| Crystal | Symmetry | Functional | Reflectance (450 nm) [%] | Reflectance (550 nm) [%] | Reflectance (633 nm) [%] | Reflectance (650 nm) [%] |
|---|---|---|---|---|---|---|
| cubic HfZrRhPd | F-43m | r2SCAN | 25 | 48 | 66 | 70 |
| orthorhombic SrAgGa | Pnma | r2SCAN | 62 | 61 | 54 | 54 |
| AcTiAsO2 | Cmcm | r2SCAN | 38 | 32 | 32 | 32 |
| orthorhombic Nb4MoRu3 | Pmmm | r2SCAN | 61 | 62 | 62 | 61 |
| hexagonal YAuZn | P-62m | r2SCAN | 58 | 59 | 50 | 50 |
| monoclinic Hf8Co2Pt | C2/m | r2SCAN | 51 | 51 | 54 | 54 |
| cubic Zr2TcIr | Fm-3m | r2SCAN | 52 | 53 | 56 | 56 |
| trigonal BaSc2S3 | P-3m1 | r2SCAN | 7 | 13 | 48 | 52 |